Computed values

VNbWC3 (space group I4mm) by r2SCAN -> lattice parameter along the a axis 3.077 Å, cell length c 13.06 Å, mass density 9.772 g/cm³, avg. NN distance rNN 2.099 Å, minimum first-shell coordination distance d_min of Nb 2.102 Å, longest Nb bond length in the first coordination shell 2.311 Å
PdAg (space group No. 227) by r2SCAN -> lattice parameter along the a axis 7.991 Å, mass density 11.16 g/cm³, avg. NN distance rNN 2.825 Å
TaMo4CN4 (space group No. 156) by PBEsol -> enthalpy of formation -0.63 eV per atom
Mg2Pb2SSe3 (space group No. 156) by PBEsol (remark: without LO-TO splitting) -> highest optical phonon frequency at Γ 331 1/cm
Zn3InAlS6 (space group No. 160), in the unit cell of Zn3GaAlS6 by rev-vdW-DF2 -> theoretical energy gap 0.24 eV
Nb2CrMn (space group No. 225), uniaxially strained by -2% along [001] by PBEsol (remark: without LO-TO splitting) -> highest optical phonon frequency at Γ 277 1/cm
SnSi3 (space group No. 59), uniaxially strained by -1.5% along [010] by r2SCAN -> energy difference ΔE with respect to the unstrained lattice 2.288 meV atom⁻¹, stress along the uniaxial loading direction (positive for tension) -2.101 GPa
YScSeS (space group Pm) by LDA (remark: doubtful: it includes the strain energy of another functional's geometry) -> mixing enthalpy with respect to R3m YScSe2 and R3m YScS2 5.636 meV atom⁻¹
Ge2Si (space group No. 156) by GFN1-xTB (tight binding) -> average volume per atom 23.5 Å^3/atom
Si2CGe (space group No. 25), uniaxially strained by -1.5% along [010] by HSE06 -> average volume per atom 15.3 Å^3/atom
CsRbSe (space group No. 216) by LDA -> enthalpy of formation -1.26 eV per atom
full-Heusler TiCo2Ga, (001) plane strained biaxially by +3% by PBEsol -> wavenumber of the lowest-lying optical phonon at the Brillouin zone centre (negative if imaginary) 195.7 1/cm
RhAl3 (space group No. 129) by PBEsol -> electronic DOS in a window of about ±0.2 eV centered on the Fermi energy 0.429 states/eV per atom, polycrystalline shear modulus in the Voigt-Reuss-Hill approximation 48.71 GPa, Young's modulus E in the Hill approximation 128.3 GPa, elastic tensor component C11 195.0 GPa, elastic tensor component C12 62.10 GPa, elastic tensor component C13 97.10 GPa
pyrochlore Lu2V2O7 (space group No. 227), uniaxially strained by +1.2% along [110] by r2SCAN+D3(BJ) -> net spin moment 0.18 μB per atom [observed: unstrained Lu2V2O7 (pyrochlore, Fd-3m): saturation moment per atom = 0.169 μB (4.2 K)]
Fe2Rh6AlGa3 (space group I4mm) by PBEsol -> K0 218 GPa
CdGaSbTe (space group No. 160), (0001) plane strained biaxially by +1.5% by optB88-vdW -> average volume per atom 34.2 Å^3/atom